The (112̄0) surface plane of ordered Cd₀.₂₅Hg₀.₇₅Te [R3m, #160] (6.9-Å-thick slab) was studied in r2SCAN meta-GGA, where its average nearest-neighbor distance ⟨dNN⟩ equals 2.792 Å, its extent of the slab's atomic coordinates along the surface normal equals 5.046 Å and its minimum interatomic distance equals 2.778 Å.
The (112̄0) surface plane of TlAcSe₂ [R3̄m, #166] (9.0-Å-thick slab) was studied in HSE06 hybrid DFT, where its average nearest-neighbor distance ⟨dNN⟩ equals 3.028 Å, its extent of the slab's atomic coordinates along the surface normal equals 6.637 Å and its minimum interatomic distance equals 2.944 Å.
Within HSE06 hybrid DFT, the (0001) surface plane of NiMgO₃ [R3̄, #148] (18.0-Å-thick slab) is found to have an average nearest-neighbor distance ⟨dNN⟩ of 1.865 Å, an extent of the slab's atomic coordinates along the surface normal of 15.74 Å and a minimum interatomic distance of 1.813 Å.
The (112̄0) surface plane of ZnAuLa₂Si₂ [P6̄m2, #187] (10.6-Å-thick slab) was studied in r2SCAN meta-GGA, where its average nearest-neighbor distance ⟨dNN⟩ equals 2.680 Å, its extent of the slab's atomic coordinates along the surface normal equals 8.952 Å and its minimum interatomic distance equals 2.387 Å.